Computed values

Compound & Space group & System & Method & Remark & Result \\
\hline
ordered GaP$_{0.75}$As$_{0.25}$ & #38 & - & MACE-MPA-0 (machine-learned potential) & without LO-TO splitting & maximum zone-center phonon frequency (no LO-TO splitting) 346 cm^-1 \\
VPtTe4 & P2/m & at 4 GPa & PBE & - & density of states within about 0.2 eV of the Fermi energy 0.562 states/eV per atom; spin polarization P close to the Fermi level 45.74 %; largest atomic spin magnetic moment 1.833 Bohr magnetons \\